## C16H8Br4I3S12 (P-1)
r2SCAN+rVV10 results
closest C–H contact distance: 1.09 angstrom
smallest carbon–carbon separation d_min: 1.34 angstrom
closest C–S contact distance: 1.73 angstrom
closest C–Br contact distance: 1.86 angstrom
smallest iodine–iodine separation d_min: 2.92 angstrom

## Sr3Ga4Ge2 (C2/m)
r²SCAN results
real part of the dielectric function at 633 nm: 15
ε2 at 633 nm: 15

## U2Re3Si5 (P4/mnc)
r²SCAN results
closest Re–Si contact distance: 2.47 angstrom
closest U–Si contact distance: 2.91 angstrom

## HfTi2Sn (Cmcm)
r²SCAN results
number of electrons in occupied 5p states per Sn atom: 3.2
occupied Sn 5p band center relative to the Fermi level: -3.05 eV

## Tl2UO4 (I4/mmm)
r²SCAN results
basal-plane hole effective mass: 1.5 m0
hole effective mass along the c axis: 0.30 m0

## Na3Zn2O4 (Pnnm)
r²SCAN results
volume per atom: 12 A^3/atom

## K2NaGaSb2 (Ibam)
r2SCAN+rVV10 shifted to the HSE06 gap results
long-wavelength limit of the optical refractive index n∞: 2.85
high-frequency relative permittivity: 8.15
index of refraction at 589 nm: 3.47
optical anisotropy Δn in the long-wavelength limit: 0.256
birefringence at a wavelength of 589 nm: 0.522
energy at which direct absorption first reaches 1 per micrometre: 1.59 eV

## Y2AuGa (P21/m)
r²SCAN results
volume per atom: 24 A^3/atom